We ran DFT (PBEsol) on Al$_2$SiS (space group I$\bar{4}$2d) and found that its Debye temperature from elastic wave velocities is 463.5 K.

We ran DFT (PBEsol) on BiLa$_2$Sb$_2$ (space group Immm) and found that its Debye temperature from elastic wave velocities is 207.7 K.

We ran DFT (PBEsol) on ordered Ca$_{0.5}$Sr$_{2.5}$As$_2$ (space group P$\bar{3}$m1) and found that its Debye temperature from elastic wave velocities is 211.2 K.

When Zn2BiSbO6 (space group R-3) is calculated with DFT (PBEsol), the Debye temperature from elastic wave velocities is 390.6 K.

We ran GFN1-xTB (tight binding) on ordered AlP$_{0.8}$As$_{0.2}$ (space group Imm2) and found that its Debye temperature from elastic wave velocities is 447.8 K.

We ran DFT (PBEsol) on RuTa$_3$ (space group P4/mmm) and found that its Debye temperature from elastic wave velocities is 320.8 K.

When Cu$_2$Mo (space group P6/mmm) is calculated with HSE06 hybrid DFT, the Debye temperature from elastic wave velocities is 421.5 K.

When ordered Cs$_{0.5}$Rb$_{0.5}$ZnSb (space group P$\bar{3}$m1) is calculated with DFT (PBEsol), the Debye temperature from elastic wave velocities is 198.9 K.